{"compound": "Pr-Pd-Hg compound PrPdHg", "space_group": "P-62m", "method": "r2SCAN meta-GGA", "shear modulus [GPa]": 27.3, "Young's modulus [GPa]": 74.3, "Poisson ratio": 0.36, "density [g/cm³]": 10.7, "hydrostatic bulk modulus [GPa]": 86.9, "universal anisotropy index": 0.21}
{"compound": "Co2ZnGe (cobalt zinc germanide)", "space_group": "Fm-3m", "method": "r2SCAN meta-GGA", "shear modulus [GPa]": 84.0, "Young's modulus [GPa]": 219, "Poisson ratio": 0.30, "density [g/cm³]": 9.22, "hydrostatic bulk modulus [GPa]": 187, "universal anisotropy index": 0.51}